{"compound": "Pt3CuAs8", "space_group": "R-3", "method": "r2SCAN", "planar-surface αs [%]": 49, "LSPR quality factor −ε′/ε″ (λ = 532 nm)": 0.00, "R(532 nm) [%]": 51, "T_vis (daylight, 10 nm thick film) [%]": 18, "reflectance contrast between polarisations at 532 nm [points]": 2}
{"compound": "Pt5CdAs", "space_group": "P4/mmm", "method": "r2SCAN+rVV10", "planar-surface αs [%]": 36, "LSPR quality factor −ε′/ε″ (λ = 633 nm)": 0.20, "R(633 nm) [%]": 66, "T_vis (daylight, 10 nm thick film) [%]": 15, "reflectance contrast between polarisations at 633 nm [points]": 6, "imaginary part of the interband dielectric function averaged over 800–2500 nm": 42.4}
{"compound": "CaBi2", "space_group": "Cmcm, No. 63", "method": "r2SCAN", "planar-surface αs [%]": 35, "T_vis (daylight, 200 nm thick film) [%]": 0.0, "intermediate-to-maximum principal plasma frequency ratio": 0.96}
{"compound": "MgHgIn", "space_group": "Pmma", "method": "r2SCAN", "planar-surface αs [%]": 13, "LSPR quality factor −ε′/ε″ (λ = 250 nm)": 3.26, "R(250 nm) [%]": 80, "T_vis (daylight, 10 nm thick film) [%]": 22, "reflectance contrast between polarisations at 250 nm [points]": 6}